Calculated properties

- Sn2SiGe7 (space group Cm), V_Sn^{×} (next to 3 Ge and 1 Si), 30-atom cell, chemical potentials of the pure elements: SevenNet-0 (machine-learned potential) formation energy E_f 1.30 eV
- CuPt-ordered Ga2PAs (space group R3m), (11-20) surface, 5.9 Å film: PBEsol+D3 electron affinity 4.97 eV